## orthorhombic Hf2TiNi4Ge4 (#71)
r²SCAN results
unsigned quadrupole coupling constant (QCC) of Ti: 6.17 MHz
highest-frequency Ti NQR line: 1.26 MHz
EFG tensor eigenvalue Vzz for Ni: 1.43 ×10²¹ V/m²
EFG asymmetry parameter η at the Ni site: 0.89
unsigned quadrupole coupling constant (QCC) of Ni: 5.60 MHz
highest-frequency Ni NQR line: 3.14 MHz